First-principles data

Within HSE06, a Zn atom occupying an In lattice site (ZnIn) in Sc4InC2S in P-6m2, No. 187 (1/4 substitution) is found to have a substitution energy of 1.14 eV.

Within LDA, an In atom occupying a Ca lattice site (InCa) (site 3 of 3) in breyite (CaSiO3) (1/6 substitution) (remark: doubtful: it includes the strain energy of another functional's geometry) is found to have a substitution energy of 5.48 eV.

A Nb atom occupying a Zr lattice site (NbZr) (next to 3 Si and 4 Zn) in Zr2ZnSi in C2, No. 5 (1/14 substitution) was studied in PBEsol, where its substitution energy equals 0.66 eV.

Within PET-OMat-S (machine-learned potential), Cl substituting for Te in ScTeS in Cmcm (1 in 12) is found to have a substitution energy of -1.96 eV.

A Bi atom occupying a Hg lattice site (BiHg) in CdHg3Se3Te in R3m, No. 160 (1/12 substitution) was studied in HSE06 (remark: doubtful), where its substitution energy equals 1.20 eV.

Within rVV10, a P atom occupying a Te lattice site (PTe) in Hf3S3Se2Te in P3m1, No. 156 (1/4 substitution) is found to have a substitution energy of 0.67 eV.

Within HSE06, a W atom occupying a Pt lattice site (WPt) in PtIn2 in Fm-3m, No. 225 (1/8 substitution) is found to have a substitution energy of 5.11 eV.

A vanadium atom occupying a Mo lattice site (next to 8 W) in TaW3Mo4 in Pmmm, No. 47 (1/16 substitution) was studied in rev-vdW-DF2 (remark: doubtful: it includes the strain energy of another functional's geometry), where its substitution energy equals -0.22 eV.

Within OFR2, a P atom occupying an As lattice site (PAs) in In2AsSb in I-42d, No. 122 (1/8 substitution) is found to have a substitution energy of 0.07 eV.

S substituting for Cl in TlSnCl3 in R3c (1 in 18) was studied in PBEsol, where its substitution energy equals 1.84 eV.

Within LDA, Pb substituting for Mg (site 1 of 5) in Mg15Y in P-6m2 (1 in 45) (remark: doubtful: it includes the strain energy of another functional's geometry) is found to have a substitution energy of -0.34 eV.

Within rSCAN, a Cd atom occupying a Mg lattice site (CdMg) (site 2 of 3) in Mg7Sb in P-6m2, No. 187 (1/42 substitution) (remark: doubtful: it includes the strain energy of another functional's geometry) is found to have a substitution energy of -0.29 eV.

Within PET-OMat-S (machine-learned potential), As substituting for N (next to 2 Ga and 2 In) in In2Ga2AlN5 in Cm (1 in 25) is found to have a substitution energy of 2.41 eV.

Within SCAN+rVV10, Ta substituting for Hf (site 2 of 2) in TiHf2NbO8 in Pmm2 (1 in 4) (remark: doubtful: it includes the strain energy of another functional's geometry) is found to have a substitution energy of 2.92 eV.

Within r²SCAN+rVV10, P substituting for S (next to 1 Nb and 2 Ta) in TaNb2WS8 in Pmm2 (1 in 16) is found to have a substitution energy of 2.26 eV.

A Br atom occupying a Zn lattice site (BrZn) (site 1 of 2) in beta-ZnP2 (1/16 substitution) was studied in BLYP (remark: doubtful: it includes the strain energy of another functional's geometry), where its substitution energy equals 3.28 eV.

Within MACE-MPA-0 (machine-learned potential), a Li atom occupying a Pd lattice site (LiPd) (site 2 of 4) in YMn2Pd9 in P4/mmm, No. 123 (1/18 substitution) (remark: not the ground state) is found to have a substitution energy of -0.48 eV.

Bi substituting for Sn (site 1 of 2) in BaSrSn2Se4 in P2/m (1 in 8) was studied in LDA (remark: doubtful: it includes the strain energy of another functional's geometry), where its substitution energy equals 0.97 eV.

Within SevenNet-0 (machine-learned potential), a Pt atom occupying a Fe lattice site (PtFe) in CsCl-type FeSi (1/16 substitution) is found to have a substitution energy of 0.68 eV.

Within r2SCAN, an Al atom occupying a Si lattice site (AlSi) (5-fold site) in Ca2Pt4GaSi3 in C222, No. 21 (1/9 substitution) is found to have a substitution energy of -0.11 eV.

A Pb atom occupying an Au lattice site (PbAu) in K2AuP in Cmcm, No. 63 (1/8 substitution) was studied in PBEsol (remark: doubtful), where its substitution energy equals 1.61 eV.

Within PBEsol, a Sn atom occupying a Bi lattice site (SnBi) in Zr4Bi3 in I-43d, No. 220 (1/12 substitution) is found to have a substitution energy of -0.45 eV.

A W atom occupying a Pt lattice site (WPt) in pyrite PtN2 (1/8 substitution) was studied in PET-OMat-S (machine-learned potential), where its substitution energy equals 0.93 eV.

Au substituting for Cu (14-fold site) in Ir3CoCu2Al6 in Pmm2 (1 in 8) was studied in PBEsol, where its substitution energy equals 0.02 eV.

Within GAM, an In atom occupying a Sr lattice site (InSr) in orthorhombic SrZrO3 in Pnma, No. 62 (1/8 substitution) (remark: doubtful: it includes the strain energy of another functional's geometry) is found to have a substitution energy of 4.61 eV.

A Zn atom occupying an Ag lattice site (ZnAg) in SrAg2Al3 in P6/mmm, No. 191 (1/12 substitution) was studied in OFR2 (remark: doubtful: it includes the strain energy of another functional's geometry), where its substitution energy equals 0.14 eV.

Within HSE06, a Ru atom occupying an Ir lattice site (RuIr) (next to 6 Hf, 4 Ir and 2 Mg) in MgHf5Ir6 in C2/m, No. 12 (1/12 substitution) is found to have a substitution energy of 0.15 eV.

Within PET-OMat-S (machine-learned potential), a Pd atom occupying a Co lattice site (PdCo) (12-fold site) in GdCo9Si2 in I4_1/amd, No. 141 (1/18 substitution) is found to have a substitution energy of -0.35 eV.

Within LDA, an As atom occupying a N lattice site (AsN) in Ba4N2F in R-3m, No. 166 (1/8 substitution) (remark: doubtful: it includes the strain energy of another functional's geometry) is found to have a substitution energy of 1.09 eV.

Within HSE06, an O atom occupying a N lattice site (ON) in Sc4SnBiN2 in P-6m2, No. 187 (1/8 substitution) is found to have a substitution energy of -1.60 eV.

Within r2SCAN, a Zr atom occupying a Ta lattice site (ZrTa) in TaNbMo2 in P4/mmm, No. 123 (1/8 substitution) is found to have a substitution energy of 0.66 eV.

A Li atom occupying a Co lattice site (LiCo) (site 1 of 2) in orthorhombic Co2Si (1/16 substitution) was studied in r2SCAN (remark: doubtful: it includes the strain energy of another functional's geometry), where its substitution energy equals 0.19 eV.